DFT results

baddeleyite-type hafnia, Nb–vacancy defect pair (Nb$_\text{Hf}$–V$_\text{O}$), charge 0, spin 1/2, on the O site with 4 Hf at a mean 2.20 Å, about C1 symmetry, nucleus: Hf with 7 O at 2.04 to 2.24 Å, 3.4 Å from the atom with the most spin by PBEsol on HSE06 geometries -> net spin on the atom (in its Voronoi cell) 0.008 electrons
4H-SiC (P63mc), Sc on Si's site, 4H polytype, charge 0, spin 1/2, on the quasi-cubic site of Si, about Cs symmetry, nucleus: C with 4 Si at 1.87 to 1.90 Å, 2.82 Å from the atom with the most spin, mean of 2 alike by r2SCAN on HSE06 geometries -> net spin on the atom (in its Voronoi cell) 0.068 electrons